- Ag1 Cu2 Sb1 Te4 (I$\bar{4}$2m): DFT-r2SCAN bulk modulus 50 GPa
- Cd1 K2 Si1 Te4 (I$\bar{4}$2m): PET-MAD-S 1.6 (machine-learned potential) bulk modulus 20 GPa
- Al1 Cu1 Fe1 Ru1 (F$\bar{4}$3m): MACE-MPA-0 (machine-learned potential) bulk modulus 168 GPa
- Mg5Ag6Al (Immm): DFT-PBEsol bulk modulus 78 GPa
- Bi1 Br1 Ca4 Te2 (Cmme): PET-OMat-S+D3(BJ) (machine-learned potential) bulk modulus 38 GPa
- Cu3 Ta1 Ti3 (R3m): SevenNet-0 (machine-learned potential) bulk modulus 124 GPa
- Ta2Mn4GeSi (P4/mmm), on the lattice of V2Mn4GeSi: DFT-r2SCAN bulk modulus 383 GPa
- Ca2 Co1 O6 Zn1 (C2/m): PET-OMat-S (machine-learned potential) bulk modulus 131 GPa